First-principles data

With r2SCAN+SOC, we obtain for TaTi3Si3Ge [Pm] an electronic density of states near the Fermi level (within about 0.2 eV) of 0.541 states/eV per atom.

With GGA-PBEsol, we obtain for cubic O6 Sn1 Sr2 Ta1 [Fm-3m] an electronic density of states near the Fermi level (within about 0.2 eV) of 0.199 states/eV per atom.

With LDA, we obtain for NaSnO3 [P4mm] (remark: doubtful: the average over energy may be far from the value at the Fermi level itself, and can even change the other way) an electronic density of states near the Fermi level (within about 0.2 eV) of 0.998 states/eV per atom.

With r²SCAN, we obtain for orthorhombic Cr1 N2 Nb1 [Pmm2] (+1.2% axial strain in the [001] direction) an electronic density of states near the Fermi level (within about 0.2 eV) of 0.467 states/eV per atom and an avg. Fermi velocity vF of 2.666 10⁵ m/s.

With SCAN, we obtain for orthorhombic Ni1 Pt1 V1 [Imm2] an electronic density of states near the Fermi level (within about 0.2 eV) of 0.723 states/eV per atom and an avg. Fermi velocity vF of 3.835 10⁵ m/s.

Calculations on hexagonal Ge1 Nb6 Pb1 [P-6m2] (cell parameters taken from V6PbGe) with LDA yield an electronic density of states near the Fermi level (within about 0.2 eV) of 0.980 states/eV per atom.

With r2SCAN+rVV10, we obtain for trigonal Hf1 Mo2 Se6 [P-3m1] an electronic density of states near the Fermi level (within about 0.2 eV) of 0.337 states/eV per atom.

Calculations on cubic Ca2 Fe1 O6 Te1 [Fm-3m] (cell parameters taken from Sr2FeTeO6) with GGA-PBEsol (remark: doubtful) yield an electronic density of states near the Fermi level (within about 0.2 eV) of 0.298 states/eV per atom and a degree of spin polarisation around EF of -92.08 %.

With revPBE, we obtain for rhombohedral Ge2 Pb1 Sn1 [R3m] (uniaxial [0001] strain of +1%, laterally clamped) an electronic density of states near the Fermi level (within about 0.2 eV) of 0.117 states/eV per atom.

Calculations on trigonal C1 Si1 Sn2 [P3m1] (uniaxial [0001] strain of +2.4%, laterally clamped) with GGA-PBE yield an electronic density of states near the Fermi level (within about 0.2 eV) of 0.192 states/eV per atom, an avg. Fermi velocity vF of 3.823 10⁵ m/s, an E_strain of 6.081 meV atom⁻¹ and a uniaxial normal stress (compression negative) of 3.794 GPa.

With PBE+D4, we obtain for AuO2 [Cmcm] (-1.6% uniaxial strain along [100]) an electronic density of states near the Fermi level (within about 0.2 eV) of 0.772 states/eV per atom.

With vdW-DF, we obtain for orthorhombic C1 Si1 Ti2 [Pmmn] an electronic density of states near the Fermi level (within about 0.2 eV) of 0.390 states/eV per atom.

Calculations on orthorhombic Ge2 Nb1 Sc1 [Pmn2_1] ((100)-plane biaxial strain: +1.5%) with GGA-PBE yield an electronic density of states near the Fermi level (within about 0.2 eV) of 0.293 states/eV per atom, an E_strain of 4.694 meV atom⁻¹ and an average in-plane stress (tensile positive) of 2.855 GPa.

With LDA, we obtain for cubic Be1 Fe2 V1 [Fm-3m] an electronic density of states near the Fermi level (within about 0.2 eV) of 0.929 states/eV per atom, an avg. Fermi velocity vF of 2.384 10⁵ m/s, a degree of spin polarisation around EF of -40.41 % and a maximum site-projected spin moment of 0.379 μ_B.

With r²SCAN, we obtain for rhombohedral ordered Ge2.5Si0.5C [R3m] ((0001)-plane biaxial strain: +1%) an electronic density of states near the Fermi level (within about 0.2 eV) of 0.078 states/eV per atom.

Calculations on cubic Be1 Cu2 [Fd-3m] with GGA-PBEsol yield an electronic density of states near the Fermi level (within about 0.2 eV) of 0.485 states/eV per atom.

With r2SCAN+SOC, we obtain for CuC6 [P6/mmm] (on the lattice of AuC6) (remark: doubtful: it relaxed to a cell whose proportions differ from the given one's by over 8%) an electronic density of states near the Fermi level (within about 0.2 eV) of 0.138 states/eV per atom.

With rev-vdW-DF2, we obtain for Mn2SeTe [P4mm] an electronic density of states near the Fermi level (within about 0.2 eV) of 0.679 states/eV per atom, an avg. Fermi velocity vF of 2.655 10⁵ m/s, a degree of spin polarisation around EF of 44.28 % and a maximum site-projected spin moment of 1.574 μ_B.

With r²SCAN, we obtain for tetragonal O6 Ru1 Sn1 Sr2 [P4/mmm] an electronic density of states near the Fermi level (within about 0.2 eV) of 0.198 states/eV per atom, a degree of spin polarisation around EF of -90.17 % and a maximum site-projected spin moment of 1.158 μ_B.

Calculations on tetragonal Fe2 Ni3 [I4/mmm] with GGA-PBE yield an electronic density of states near the Fermi level (within about 0.2 eV) of 1.010 states/eV per atom, a degree of spin polarisation around EF of -69.53 % and a maximum site-projected spin moment of 2.820 μ_B.

Calculations on tetragonal Ge1 In1 Sc1 Se4 [I-4m2] (-1% axial strain in the [001] direction) with optB88-vdW (remark: doubtful) yield an electronic density of states near the Fermi level (within about 0.2 eV) of 0.213 states/eV per atom.

With WC, we obtain for tetragonal Al4 Cu1 Ni1 W2 [P4/mmm] ((001)-plane biaxial strain: +1.6%) an electronic density of states near the Fermi level (within about 0.2 eV) of 0.667 states/eV per atom.

With optB88-vdW, we obtain for hexagonal S1 Se1 Zr1 [P-6m2] (cell parameters taken from WSSe) an electronic density of states near the Fermi level (within about 0.2 eV) of 0.495 states/eV per atom.

Calculations on trigonal Mo1 S3 Se1 V1 [P3m1] with r2SCAN+rVV10 yield an electronic density of states near the Fermi level (within about 0.2 eV) of 0.174 states/eV per atom, a degree of spin polarisation around EF of -60.91 % and a maximum site-projected spin moment of 0.965 μ_B.

With AM05, we obtain for γ′-Pt3Al ((001)-plane biaxial strain: -0.8%) an electronic density of states near the Fermi level (within about 0.2 eV) of 0.678 states/eV per atom and an avg. Fermi velocity vF of 3.854 10⁵ m/s.

With PBE+SOC, we obtain for rhombohedral ordered Sn0.6Ge0.3Si0.1 [R3m] an electronic density of states near the Fermi level (within about 0.2 eV) of 0.124 states/eV per atom.

Calculations on hexagonal B1 C1 In1 [P-6m2] with r²SCAN (remark: doubtful) yield an electronic density of states near the Fermi level (within about 0.2 eV) of 0.241 states/eV per atom.

With GGA-PBE, we obtain for monoclinic ordered Hf0.8Ti0.2N [C2/m] an electronic density of states near the Fermi level (within about 0.2 eV) of 0.353 states/eV per atom.

With SCAN, we obtain for HfZrTiN3 [P3m1] (+1% biaxial strain in the (0001) plane) an electronic density of states near the Fermi level (within about 0.2 eV) of 0.336 states/eV per atom.

Calculations on cubic Ga2 Ir1 Li1 [Fm-3m] with GGA-PBE yield an electronic density of states near the Fermi level (within about 0.2 eV) of 0.411 states/eV per atom and an avg. Fermi velocity vF of 7.785 10⁵ m/s.

Calculations on rhombohedral C1 Nb1 Si1 Zr1 [R3m] with optB88-vdW yield an electronic density of states near the Fermi level (within about 0.2 eV) of 0.733 states/eV per atom and an avg. Fermi velocity vF of 3.138 10⁵ m/s.

Calculations on cubic ordered Ga0.75In0.25N [Pm-3m] with GGA-PBE yield an electronic density of states near the Fermi level (within about 0.2 eV) of 0.059 states/eV per atom.